Calculated properties

According to GGA-PBEsol, L12 Pt3Sn in Pm-3m (at 12 GPa) has a bulk modulus of 294 GPa.